With vdW-DF3-opt1, we obtain for Ba2MgAu6Si [R-3m] (remark: doubtful) a density of states within about 0.2 eV of the Fermi energy of 0.356 states/eV per atom. Calculations on the (100) face of FeIr2Ni [I-4m2] (3.6 Å thick film) with r2SCAN meta-GGA yield a density of states within about 0.2 eV of the Fermi energy of 0.947 states/eV per atom, an electron spin polarization in an energy window around EF of -30.50 % and a max. atomic spin moment ms of 3.258 μB. Calculations on Ti4Pd [I4/mmm] with r²SCAN+SOC yield a density of states within about 0.2 eV of the Fermi energy of 1.278 states/eV per atom. With rev-vdW-DF2, we obtain for the (001) face of rock-salt thorium(IV) carbide [Fm-3m] (5.3 Å thick film) a density of states within about 0.2 eV of the Fermi energy of 0.272 states/eV per atom. With HSE06 hybrid DFT, we obtain for YbNi2Ge2 [I4/mmm] a density of states within about 0.2 eV of the Fermi energy of 0.490 states/eV per atom. Calculations on the (110) surface of Au4CuGa2 [Pbam] (10.9 Å film) with HSE06 hybrid DFT yield a density of states within about 0.2 eV of the Fermi energy of 0.257 states/eV per atom. Calculations on a thin (100)-oriented layer of TiMo2Al2 (around 10 Å in thickness, indices relative to the ordered structure's axes) with HISS yield a density of states within about 0.2 eV of the Fermi energy of 0.372 states/eV per atom. With BEEF-vdW, we obtain for a thin (010)-oriented layer of In5P2Sb3 (film thickness ~9 Å, plane indexed on the ordered lattice, Ga replacing the outermost In atoms) (remark: doubtful) a density of states within about 0.2 eV of the Fermi energy of 0.563 states/eV per atom. With r2SCAN meta-GGA, we obtain for a thin (10-10)-oriented layer of CrRh2 (thickness of about 12 Å, with substitution of the outermost Rh by Ru) (remark: doubtful) a density of states within about 0.2 eV of the Fermi energy of 0.969 states/eV per atom, an electron spin polarization in an energy window around EF of 41.10 % and a max. atomic spin moment ms of 3.351 μB. With r²SCAN+SOC, we obtain for the (10-11) face of Au8AgZn6 [R-3] (11.9 Å thick film) a density of states within about 0.2 eV of the Fermi energy of 0.270 states/eV per atom. With r2SCAN meta-GGA, we obtain for CoNi2Cu5 [R3m] a density of states within about 0.2 eV of the Fermi energy of 0.566 states/eV per atom, an electron spin polarization in an energy window around EF of -43.35 % and a max. atomic spin moment ms of 1.984 μB. With DFT (PBEsol), we obtain for the (001) face of Au8InSn2 [C2/m] (6.4 Å thick film) a density of states within about 0.2 eV of the Fermi energy of 0.383 states/eV per atom.